Computed values

crystal, symmetry, system, method, remark, result
pristine Co(0001), -, "ordered monolayer of the phosphonic acid C18H39O3P (R-PO(OH)2 → RPO3* + H2, R = octadecyl)", r2SCAN+rVV10 on rev-vdW-DF2 geometries, this kind of calculation missed its lab check, "grafting density giving the lowest per-molecule energy (of 3.17, 3.81 and 4.76) 4.76 molecules/nm²"
OH-terminated 4H-SiC(0001) with one OH per surface Si, -, "reaction O-H* + InMe3 → O-InMe2* + CH4 (first ligand exchange), 0.98 nm² supercell", transition-state theory on rev-vdW-DF2//r2SCAN+rVV10, r2SCAN+rVV10 missed its lab check on barriers; on the hexagonally stacked one of this polytype's two terraces, log10(k_f/s⁻¹) at 300 °C starting from the adsorbed pre-reaction complex 8.5; log10(k_f/s⁻¹) at 400 °C starting from the adsorbed pre-reaction complex 9.1
SiHCl2 on Si-terminated tetragonal MoSi2(112) in the presence of preadsorbed bromine (6.5 × 10¹⁴ atoms/cm²), -, surface cell area 1.24 nm², optB88-vdW//rev-vdW-DF2, "the same calculation in rev-vdW-DF2 missed its lab check on clean surfaces; the surface itself rearranges; the layer rearranges into a higher form than its reference, and a lower one may exist; an adsorbed state may be short-lived; the layer has a lower arrangement that the search missed", adsorption energy difference from the bare surface (positive if weaker) 1.06 eV
a-In-Zn-O (cation ratio In:Zn = 1:2), -, "O atom (bonded to 3 In and 1 Zn; 3.22 Å from the defect) at interstitial H (charge -1; as H on metal; nearest metals In at 1.9 Å, Zn at 2.0 Å, In at 2.2 Å, In at 3.2 Å and In at 3.2 Å)", LAK on r2SCAN geometries, such values missed their lab check; a learned potential made the glass; usually not the lowest form at this charge, ¹⁷O quadrupolar coupling constant C_Q 1.37 MHz
Rh, Fm-3m, "randomly placed Hf atoms on Rh sites, 2.9 per 100 lattice sites", LDA on PBEsol geometries, -, density of states at the Fermi level 1.2 states/(eV atom)
amorphous GeSe, -, "reaction Ge-Ge + H2S → Ge-SH + H-Ge of one molecule with one Ge-Ge bond, mean over 3 typical bonds", rev-vdW-DF2 on r2SCAN+rVV10 geometries, "barely checked against measurements; a learned potential made the glass; probably about 0.2 eV too low, to judge by coupled cluster on molecules; many such bonds gave no path; at some sites the attacked bond doesn't fully break; at some sites it includes the molecule's move from another atom, where it may react more easily", E_act with respect to the molecule's most favorable state next to the bond 0.68 eV
hydrogenated amorphous SiC with 42 atomic percent hydrogen (simulated as Si40C44H60), -, "reaction Si-H + HBr → Si-Br + H2 of one molecule with one Si-H bond, at one 1.49 Å bond picked for a low transition state, with the attacked Si bonded to 1 H and 3 C, and the leaving H to 1 Si, with the molecule beside it, before it reacts", r2SCAN+rVV10, the glass is a bond-switching model, atoms-in-molecules (AIM) charge on the Si undergoing attack 2.72 e; AIM charge on the departing hydrogen atom -0.65 e; Bader charge of the molecule-derived Br -0.23 e; q_Bader(transferred H) 0.20 e
zinc blende boron monophosphide, F-43m, point defect Br_P, DD-RSH-CAM, -, trap level E_t − E_v (2+/+) 0.92 eV; trap depth E_c − E_t (2+/+) 1.03 eV; trap level E_t − E_v (+/0) 1.42 eV; trap depth E_c − E_t (+/0) 0.53 eV
In vacancy near the interface of Al2O3 on an In-terminated InP(001) surface, -, "IF 1, upper cation-terminated (001) InP face against Al2O3, depth 1.2 Å in InP, NN: 2 O, 2 P", TASK, one site in one model; includes a wider rearrangement of the stack; not converged with the cell's size; the same calculation in HSE06 missed its lab check, "trap energy E_T − E_V for the +1/-1 transition, with respect to the InP valence band 0.81 eV"
the aqueous cleavage of the Si-N bond of Si(NH2)2(OH)-NHSiH3 (a cluster model of silicon nitride) by HF, -, "no further explicit waters, etchant at 1 mol/L, an alternative to the lowest path found, associative path", r2SCAN-D4/SMD//B3LYP-D4, this method missed its lab check; ωB97M-V's Si-N barriers are far below those from measured etch rates, Gibbs free energy barrier at 25 °C (largest rise from the reactants or any preceding minimum) 122.9 kJ mol⁻¹
the reaction Ru(acac)2(CO)2* → Ru(acac)(CO)2* + acac* on Ru(10-15) precovered with 10.6 B per nm², -, "1.69 nm² cell, acac: acetylacetonate", optB88-vdW//rev-vdW-DF2, "the same calculation in rev-vdW-DF2 missed its lab check on clean surfaces' barriers; the barrier may be too high, as the path starts above the reactants' lowest state; the surface itself rearranges; the search may have missed a lower arrangement of the layer; DFT didn't follow the whole path", energy of the activated complex relative to the reactant in the gas phase -2.15 eV
Si2CN4, Aea2, Ag on C's site, r2SCAN, the spin is unsure, unpaired electron count at charge +1 2; unpaired electron count at charge -1 2; unpaired electron count at charge -2 1; unpaired electron count at charge -3 0.0; μ_Ag in the PAW sphere at defect charge state q = +1 0.20 μB; μ_Ag in the PAW sphere at defect charge state q = -1 0.25 μB